DFT results

Calculations on orthorhombic FeNi$_{7}$B$_{4}$ (space group Cmm2, No. 35) with GGA-PBEsol yield a lowest optical phonon at the zone centre (negative if imaginary) of 128.8 cm⁻¹. With HSE, we obtain for hexagonal Pt$_{7}$Pd$_{2}$ (space group P$\bar{6}$2m, No. 189) a lowest optical phonon at the zone centre (negative if imaginary) of -84.61 cm⁻¹. Calculations on rhombohedral Sc$_{4}$PtNi$_{2}$Sn (space group R$\bar{3}$m, No. 166) with HSE yield a lowest optical phonon at the zone centre (negative if imaginary) of -44.79 cm⁻¹. Calculations on Zn3SSeTe (space group Imm2, #44) with Stillinger-Weber (force field) yield a lowest optical phonon at the zone centre (negative if imaginary) of 88.56 cm⁻¹. Calculations on trigonal Li$_{2}$SnBr$_{6}$ (space group P$\bar{3}$1m, No. 162) with vdW-DF yield a lowest optical phonon at the zone centre (negative if imaginary) of 53.35 cm⁻¹. Calculations on trigonal CuAuInSn$_{2}$ (space group P3m1, No. 156) with HISS yield a lowest optical phonon at the zone centre (negative if imaginary) of 53.75 cm⁻¹. Calculations on tetragonal CaTiMnP$_{2}$ (space group I$\bar{4}$m2, No. 119) with PET-OMat-S (machine-learned potential) (remark: doubtful: it relaxed to a cell whose proportions differ from the given one's by over 8%) yield a lowest optical phonon at the zone centre (negative if imaginary) of 139.5 cm⁻¹. Calculations on cubic NiLiAs (space group F$\bar{4}$3m, No. 216) with r²SCAN yield a lowest optical phonon at the zone centre (negative if imaginary) of 217.6 cm⁻¹. With GGA-PBEsol, we obtain for tetragonal K$_{2}$Ca$_{2}$SbBi (space group P4mm, No. 99) a lowest optical phonon at the zone centre (negative if imaginary) of 51.76 cm⁻¹, a mean electronic relative permittivity of 6.686 and a long-wavelength refractive index (mean over directions) of 2.586. Calculations on monoclinic C$_{8}$H$_{8}$BrNO$_{2}$ (space group P2$_{1}$, No. 4) (at 2 GPa) with r2SCAN+D3(BJ) yield a lowest optical phonon at the zone centre (negative if imaginary) of 36.16 cm⁻¹. With PET-OMat-S (machine-learned potential), we obtain for hexagonal MoRh$_{3}$Co$_{2}$ (space group P$\bar{6}$m2, No. 187) a lowest optical phonon at the zone centre (negative if imaginary) of 70.94 cm⁻¹. Calculations on orthorhombic Y$_{2}$ScIrIn$_{3}$Sn$_{2}$ (space group Amm2, No. 38) with GGA-PBEsol yield a lowest optical phonon at the zone centre (negative if imaginary) of 78.85 cm⁻¹.